Simulation summary

Task: estimate the DFT-HSE06 result for the complex formed by a tin vacancy and tantalum incorporated on the tin sublattice in cassiterite (SnO<sub>2</sub>) (charge -2, spin 1/2, about C1 symmetry, nucleus: Sn with 6 O at 2.02 to 2.08 Å, 2.07 Å from the atom with the most spin).
Answer: ∫(ρ↑ − ρ↓) dV over the atom's Voronoi cell -0.007 electrons, N<sub>s</sub>↑ − N<sub>s</sub>↓ in the atom's PAW sphere -0.006 electrons, local p-channel spin population (PAW-sphere projection) -0.008 electrons and f-orbital spin population in the atom's PAW sphere 0.003 electrons

Task: estimate the DFT-r2SCAN result for Mg on Si's site next to S on C's site in 4H-SiC (space group P63mc) (4H polytype, charge 0, C3v symmetry, local vibrational mode: the 2nd highest of 3, mostly of atoms other than the defect's Mg, 2-fold degenerate, in a phonon gap) (remark: its lab check passed, but had no case like this).
Answer: harmonic vibrational wavenumber 716 cm^-1 and harmonic wavenumber ν̃ of the ²⁶Mg-labelled defect (²⁶Mg replacing ²⁴Mg) 714 cm^-1

Task: estimate the DFT-r2SCAN result for the recoil ejection of F from the surface of surface obtained by adding 1.3 F atoms per nm² to bare Ru(0001) (fluorine at the very top of the slab, attached through 3 F–Ru bonds, recoiling perpendicularly outward, 0 K, 0.76 nm² cell) (remark: this method missed its lab check on differences between elements' cohesive energies).
Answer: ΔE for removal of neutral F to infinity (all atoms frozen) 4.17 eV

Q: What does HSE06 on r2SCAN geometries give for a Zn atom (bonded to 4 O; 2.59 Å from the defect) at interstitial H (charge -1; as a hydroxyl; nearest metals Zn at 2.5 Å, Zn at 2.6 Å, Ga at 2.7 Å, In at 2.9 Å and Zn at 3.0 Å) in amorphous In-Ga-Zn oxide (In:Ga:Zn = 1:1:2) (remark: such values missed their lab check; a learned potential made the glass; metals trap two of the electrons, and in HSE06 such forms are almost never as stable as charge +1; includes a lasting rearrangement of the glass)?
A: The ⁶⁷Zn quadrupolar coupling constant C_Q is 11.9 MHz.

Q: What does DFT-r2SCAN give for an interstitial W in organosilicate glass (SiCOH), CH3/Si = 1/3 (charge state q = 0, lowest-energy site per supercell, averaged over supercells) (remark: the glass is a bond-switching model)?
A: The QTAIM charge of W is 1.57 e and the M<sub>tot</sub> is 2 μB.

Q: What does RPBE on r2SCAN geometries give for zinc incorporated on the gold sublattice in AuAl<sub>2</sub> (space group Fm-3m) (rich limits from the elemental reference phases or the onset of spontaneous vacancy formation, neglecting secondary compound phases) (remark: not checked against measurements)?
A: The Zn impurity formation energy in the Au-rich limit, referenced to bulk Zn is 1.46 eV and the Zn impurity formation energy in the Al-rich limit, referenced to bulk Zn is 0.21 eV.

Task: estimate the optB88-vdW//rev-vdW-DF2 result for the reaction AlH3(N(CH3)3)* → AlH2(N(CH3)3)* + H* on Al/Rh-terminated RhAl(110) precovered with 11.9 F per nm² (slab area 1.01 × 10⁻¹⁴ cm² per cell) (remark: the same calculation in rev-vdW-DF2 missed its lab check on clean surfaces' barriers; the layer has a lower arrangement that the search missed; the saddle has no imaginary mode on a rigid slab; the surface itself rearranges; counts from the reactant's rearranged layer; may include a further rebuilding of the surface; the saddle is mainly another motion than the bond's breaking; the clean surface's value is doubtful).
Answer: transition-state energy relative to that on the clean surface, both referenced to the gas phase -0.98 eV

Task: estimate the r2SCAN on r2SCAN+rVV10 geometries result for a C atom (in a molecule with no bond to the surface; bonded to 2 O and C) of intact adsorbed CF3COOH on silicon (100) surface (2×1) whose dimers each carry one hydrogen atom and one OH group, with all the groups on the same side of the row (θ = 0.85 nm⁻²) (remark: the surface is metastable, as it has a lower form; at best metastable, as a reacted form is lower).
Answer: Bader effective charge of carbon in the ground state 1.75 e

Q: What does DFT-PBEsol give for diffusion of the pair of substitutional Si and a vacancy on Ru sites along the Σ5 (210)[001] symmetric tilt grain boundary in CsCl-type RuAl (remark: not checked against measurements)?
A: The E<sub>seg</sub> relative to the same defect in bulk RuAl (negative = bound) is -2.91 eV.

Q: What does LAK ΔSCF on r2SCAN geometries give for a Ti atom (bonded to 1 H at 1.96 Å, 1 O at 2.04 Å, 1 C at 2.12 Å and 3 Al at 2.73 to 3.21 Å; bonded to the added H; in the electrode's outer plane) at interstitial H (0.9 Å outside the electrode's outer plane) in a stack of amorphous HfO2 between Ti3AlC(001) electrodes (remark: atoms' shifts narrowly missed their lab check; one small model of the interface; the stack's own moments are left out)?
A: The Ti 2p3/2 BE (vs. E<sub>F</sub>, calibrated to one measured line) is 454.62 eV and the Ti 2p core-level shift (CLS) referenced to the mean binding energy within the electrode in the absence of the defect is 0.45 eV.

Task: estimate the r2SCAN+rVV10 result for a lone B ad-atom on Au(111).
Answer: closest Au separation at the energetically most favourable adsorption site 2.01 Å, height h at the preferred adsorption site, above the top atom of the clean surface 0.78 Å, q<sub>Bader</sub> at the most stable adsorption site 0.71 e and magnitude of the adatom's Hirshfeld magnetic moment (spin only) at the lowest-energy site 0.00 μB

Task: estimate the r2SCAN ΔSCF on r2SCAN+rVV10 geometries result for a C atom (bonded to 3 H and C; one of 2 alike) of intact adsorbed iPrOH on hydroxylated monoclinic HfO2(-111), with 2.3 terminal OH, 2.3 bridging OH and 2.3 H2O per nm² (coverage 0.76 per nm²) (remark: its lab check passed, but had no case like this).
Answer: C 1s core-level binding energy (CLBE, from the surface's pre-adsorption vacuum level, aligned to one measured peak) 290.22 eV

Q: What does B2GP-PLYP-D3(BJ)//ωB97X-D3(BJ) give for the gas-phase ion-pair formation e⁻ + BH(tBu)2 → BH(tBu)⁺ (rearranged) + tBu⁻ + e⁻ (remark: not checked against measurements)?
A: The thermodynamic threshold (T = 0 K) is 9.84 eV.

Q: What does BEEF-vdW on rev-vdW-DF2 geometries give for an ordered monolayer of the thiol C6H6S (R-SH → RS* + ½ H2, R = phenyl) on Pd(111) (clean surface) (remark: not checked against measurements; r2SCAN+rVV10's magnetism here may be an artefact; a small difference, which magnifies errors)?
A: The incremental reaction energy per added molecule (3.81 → 4.36 nm⁻², negative if exothermic) is -0.3 eV and the incremental reaction energy per added molecule (4.36 → 5.09 nm⁻², negative if exothermic) is 0.0 eV.

Task: estimate the B2GP-PLYP-D3(BJ)//ωB97X-D3(BJ) result for the gas-phase ion-pair formation e⁻ + ScEt2(OH) → ScEt2⁺ (rearranged) + OH⁻ + e⁻ (remark: not checked against measurements).
Answer: thermodynamic threshold (T = 0 K) 9.27 eV

Task: estimate the DD-RSH-CAM result for Mg on Al's site in Al8SbAs7 (space group F-43m) (an ordered alloy, on the 16e site with 3 As + 1 Sb neighbours at a mean 2.49 Å) (remark: may be too deep; a less sure level; this method missed its lab check).
Answer: (0/−) charge transition level above the VBM 0.48 eV and (0/−) charge transition level below the CBM 1.30 eV